the aqueous cleavage of the Si-O bond of SiF3-OSiH3 (a cluster model of SiO2) by HF2⁻, 6 further explicit waters, etchant at 1 mol/L, associative path by ωB97M-V/SMD//B3LYP-D4 (remark: this method missed its lab check) => gas-phase electronic component of the free-energy barrier at 25 °C -2.2 kJ/mol, ΔΔG‡_solv (continuum model, 25 °C) -16.3 kJ/mol, zero-point energy contribution to the Gibbs free energy of activation at 25 °C -1.4 kJ/mol, finite-temperature enthalpy correction to the Gibbs free energy barrier (without ZPVE) at 25 °C 4.7 kJ/mol, ΔG‡ − ΔH‡ at 25 °C (entropic term, −TΔS‡) 44.7 kJ/mol